First-principles data

monoclinic ZrO2(-111), hydroxylated (4.5 bridging OH per nm²), trimethoxy(propyl)silane adsorbed, lateral cell area: 1.33 nm² by transition-state theory on rev-vdW-DF2//r2SCAN+rVV10 (remark: not checked against measurements; includes a rearrangement of the surface) -> activation energy for molecular desorption from the Arrhenius equation at 250 °C 1.74 eV, log10 of the rate coefficient for molecular desorption in s⁻¹ at 150 °C 2.9, log10 of the rate coefficient for molecular desorption in s⁻¹ at 250 °C 6.8, log10 of the rate coefficient for molecular desorption in s⁻¹ at 350 °C 9.5, log10 of the rate coefficient for molecular desorption in s⁻¹ at 450 °C 11.4
clean Ru(10-10) surface, aniline adsorbed, lateral cell area: 0.92 nm² by transition-state theory on optB88-vdW//r2SCAN+rVV10 (remark: not checked against measurements; its electronic state is in doubt; r2SCAN+rVV10's magnetism here may be an artefact) -> activation energy for molecular desorption from the Arrhenius equation at 250 °C 2.61 eV, log10 of the rate coefficient for molecular desorption in s⁻¹ at 150 °C -11.8, log10 of the rate coefficient for molecular desorption in s⁻¹ at 250 °C -5.8, log10 of the rate coefficient for molecular desorption in s⁻¹ at 350 °C -1.8, log10 of the rate coefficient for molecular desorption in s⁻¹ at 450 °C 1.1
amorphous SiO2 surface with an OH density of 4.1 nm⁻², bis(ethylcyclopentadienyl)ruthenium adsorbed on a full inhibitor layer of bis(dimethylamino)dimethylsilane (bound by SiMe2(NMe2)2 + H* → SiC4H12N* + C2H7N; 2.1 per nm²), less one molecule per cell,, lateral cell area: 1.45 nm² by transition-state theory on r2SCAN+rVV10 (remark: not checked against measurements; one patch of a glass that a learned potential made; the reference layer relaxed to a lower form; the slab has a lower form; with estimated vibrations) -> activation energy for molecular desorption from the Arrhenius equation at 250 °C 0.86 eV, log₁₀ of the Arrhenius prefactor for desorption of the intact molecule, in s⁻¹, at 250 °C 18.2, log10 of the rate coefficient for molecular desorption in s⁻¹ at 150 °C 7.9, log10 of the rate coefficient for molecular desorption in s⁻¹ at 250 °C 9.9, log10 of the rate coefficient for molecular desorption in s⁻¹ at 350 °C 11.3
amorphous Al2O3 surface with an OH density of 7.2 nm⁻², PCl3 adsorbed, lateral cell area: 1.11 nm² by transition-state theory on r2SCAN+rVV10 (remark: not checked against measurements; includes a surface proton's move; one patch of a glass that a learned potential made; the slab has a lower form) -> activation energy for molecular desorption from the Arrhenius equation at 250 °C 0.66 eV, log₁₀ of the Arrhenius prefactor for desorption of the intact molecule, in s⁻¹, at 250 °C 16.9, log10 of the rate coefficient for molecular desorption in s⁻¹ at 150 °C 9.0, log10 of the rate coefficient for molecular desorption in s⁻¹ at 250 °C 10.5, log10 of the rate coefficient for molecular desorption in s⁻¹ at 350 °C 11.5, log10 of the rate coefficient for molecular desorption in s⁻¹ at 450 °C 12.2
Cu2O(100) with 5.6×10¹⁴ cm⁻² bridging OH (copper native oxide model), (1-ethyl-1,4-cyclohexadiene)(ethylbenzene)ruthenium adsorbed, lateral cell area: 1.43 nm² by transition-state theory on HSE06-D3(BJ)//r2SCAN+rVV10 (remark: not checked against measurements; crowded by its periodic images) -> activation energy for molecular desorption from the Arrhenius equation at 250 °C 1.24 eV, log10 of the rate coefficient for molecular desorption in s⁻¹ at 150 °C 3.8, log10 of the rate coefficient for molecular desorption in s⁻¹ at 250 °C 6.7, log10 of the rate coefficient for molecular desorption in s⁻¹ at 350 °C 8.6, log10 of the rate coefficient for molecular desorption in s⁻¹ at 450 °C 10.0
pristine TiN(100), MoCl5 adsorbed, lateral cell area: 1.16 nm² by transition-state theory on optB88-vdW//r2SCAN+rVV10 (remark: not checked against measurements) -> activation energy for molecular desorption from the Arrhenius equation at 250 °C 5.78 eV, log10 of the rate coefficient for molecular desorption in s⁻¹ at 150 °C -49.7, log10 of the rate coefficient for molecular desorption in s⁻¹ at 250 °C -36.6, log10 of the rate coefficient for molecular desorption in s⁻¹ at 350 °C -27.6, log10 of the rate coefficient for molecular desorption in s⁻¹ at 450 °C -21.2
clean Co(0001) surface, butanal adsorbed, lateral cell area: 0.84 nm² by transition-state theory on rev-vdW-DF2//r2SCAN+rVV10 (remark: this method missed its lab check on desorption) -> activation energy for molecular desorption from the Arrhenius equation at 250 °C 0.95 eV, log10 of the rate coefficient for molecular desorption in s⁻¹ at 150 °C 6.7, log10 of the rate coefficient for molecular desorption in s⁻¹ at 250 °C 8.9, log10 of the rate coefficient for molecular desorption in s⁻¹ at 350 °C 10.4, log10 of the rate coefficient for molecular desorption in s⁻¹ at 450 °C 11.4
clean W(110) surface, dicarbonyl(methylcyclopentadienyl)(nitrosyl)molybdenum adsorbed on a full inhibitor layer of butanethiol (bound by BuSH → C4H9* + S* + ½ H2; 2.7 per nm²), lateral cell area: 1.48 nm² by transition-state theory on r2SCAN+rVV10 (remark: not checked against measurements; with estimated vibrations) -> activation energy for molecular desorption from the Arrhenius equation at 250 °C 0.68 eV, log₁₀ of the Arrhenius prefactor for desorption of the intact molecule, in s⁻¹, at 250 °C 17.9, log10 of the rate coefficient for molecular desorption in s⁻¹ at 150 °C 9.7, log10 of the rate coefficient for molecular desorption in s⁻¹ at 250 °C 11.3, log10 of the rate coefficient for molecular desorption in s⁻¹ at 350 °C 12.4
clean Mo(110) surface, MoO2Cl2 adsorbed on a full inhibitor layer of aniline (bound by aniline → C6H6N* + ½ H2; 2.6 per nm²), lateral cell area: 1.54 nm² by transition-state theory on optB88-vdW//r2SCAN+rVV10 (remark: not checked against measurements; the adsorbed precursor is ionized, so this holds only at about one per cell; with estimated vibrations) -> activation energy for molecular desorption from the Arrhenius equation at 400 °C 1.01 eV, log10 of the rate coefficient for molecular desorption in s⁻¹ at 250 °C 6.6, log10 of the rate coefficient for molecular desorption in s⁻¹ at 400 °C 8.8, log10 of the rate coefficient for molecular desorption in s⁻¹ at 550 °C 10.2
amorphous HfO2 with 6.7 OH per nm², bis(cyclopentadienyl)dimethylhafnium adsorbed on a full inhibitor layer of aniline (bound by aniline + OH* → C6H6N* + H2O; 4.2 per nm²), less one molecule per cell,, 1.19 nm² cell by transition-state theory on ωB97M-V//r2SCAN+rVV10 (remark: not checked against measurements; one patch of a glass that a learned potential made; with estimated vibrations) -> activation energy for molecular desorption from the Arrhenius equation at 250 °C 0.81 eV, log10 of the rate coefficient for molecular desorption in s⁻¹ at 150 °C 8.1, log10 of the rate coefficient for molecular desorption in s⁻¹ at 250 °C 10.0, log10 of the rate coefficient for molecular desorption in s⁻¹ at 350 °C 11.2
amorphous Si3N4 with surface densities of 4.3 NH2 and 4.3 NH per nm², acetylacetone (enol) adsorbed, lateral cell area: 1.16 nm² by transition-state theory on rev-vdW-DF2//r2SCAN+rVV10 (remark: not checked against measurements; one patch of a glass that a learned potential made; the slab has a lower form) -> activation energy for molecular desorption from the Arrhenius equation at 250 °C 0.55 eV, log10 of the rate coefficient for molecular desorption in s⁻¹ at 150 °C 10.8, log10 of the rate coefficient for molecular desorption in s⁻¹ at 250 °C 12.0, log10 of the rate coefficient for molecular desorption in s⁻¹ at 350 °C 12.9
amorphous Ta2O5 surface with an OH density of 4.7 nm⁻², bis(ethylcyclopentadienyl)ruthenium adsorbed on a full inhibitor layer of acetylacetone (enol) (bound by Hacac + OH* → C5H7O2* + H2O; 3.1 per nm²), lateral cell area: 1.27 nm² by transition-state theory on ωB97M-V//r2SCAN+rVV10 (remark: not checked against measurements; crowded by its periodic images; one patch of a glass that a learned potential made; the slab has a lower form; with estimated vibrations) -> activation energy for molecular desorption from the Arrhenius equation at 250 °C 0.97 eV, log10 of the rate coefficient for molecular desorption in s⁻¹ at 150 °C 6.7, log10 of the rate coefficient for molecular desorption in s⁻¹ at 250 °C 8.9, log10 of the rate coefficient for molecular desorption in s⁻¹ at 350 °C 10.4
AlN(0001) with 0.75 ML NH2 + 0.25 ML NH3 on the surface Al atoms, tetraisopropoxohafnium adsorbed, lateral cell area: 1.00 nm² by transition-state theory on HSE06-D3(BJ)//r2SCAN+rVV10 (remark: not checked against measurements; crowded by its periodic images; the polar slab has an unscreened field) -> activation energy for molecular desorption from the Arrhenius equation at 250 °C 1.33 eV, log10 of the rate coefficient for molecular desorption in s⁻¹ at 150 °C 4.9, log10 of the rate coefficient for molecular desorption in s⁻¹ at 250 °C 8.0, log10 of the rate coefficient for molecular desorption in s⁻¹ at 350 °C 10.0, log10 of the rate coefficient for molecular desorption in s⁻¹ at 450 °C 11.5
a-MoO3 with 4.1 OH/nm² (Mo native oxide model), (cyclopentadienyl)tris(dimethylamido)hafnium adsorbed, lateral cell area: 1.46 nm² by transition-state theory on optB88-vdW//r2SCAN+rVV10 (remark: not checked against measurements; an electron probably moves on adsorption; its electronic state is in doubt; one patch of a glass that a learned potential made) -> activation energy for molecular desorption from the Arrhenius equation at 250 °C 1.26 eV, log10 of the rate coefficient for molecular desorption in s⁻¹ at 150 °C 5.8, log10 of the rate coefficient for molecular desorption in s⁻¹ at 250 °C 8.7, log10 of the rate coefficient for molecular desorption in s⁻¹ at 350 °C 10.6, log10 of the rate coefficient for molecular desorption in s⁻¹ at 450 °C 12.0
native oxide of tungsten, modeled as amorphous WO3 with 4.1 OH per nm², bis(acetylacetonato)dicarbonylruthenium adsorbed, lateral cell area: 1.46 nm² by transition-state theory on HSE06-D3(BJ)//r2SCAN+rVV10 (remark: not checked against measurements; one patch of a glass that a learned potential made) -> activation energy for molecular desorption from the Arrhenius equation at 250 °C 1.16 eV, log10 of the rate coefficient for molecular desorption in s⁻¹ at 150 °C 6.5, log10 of the rate coefficient for molecular desorption in s⁻¹ at 250 °C 9.2, log10 of the rate coefficient for molecular desorption in s⁻¹ at 350 °C 11.0, log10 of the rate coefficient for molecular desorption in s⁻¹ at 450 °C 12.2
model ruthenium native oxide, disordered RuO2 on Ru(0001), OH density 3.8 per nm², tricarbonyl(trimethylenemethane)ruthenium adsorbed on a full inhibitor layer of butanethiol (bound by BuSH + OH* → C4H9S* + H2O; 3.8 per nm²), less one molecule per cell,, lateral cell area: 1.57 nm² by transition-state theory on optB88-vdW//r2SCAN+rVV10 (remark: not checked against measurements; its electronic state is in doubt; one patch of a glass that a learned potential made; the reference layer relaxed to a lower form; with estimated vibrations) -> activation energy for molecular desorption from the Arrhenius equation at 250 °C 0.61 eV, log10 of the rate coefficient for molecular desorption in s⁻¹ at 150 °C 10.2, log10 of the rate coefficient for molecular desorption in s⁻¹ at 250 °C 11.7, log10 of the rate coefficient for molecular desorption in s⁻¹ at 350 °C 12.6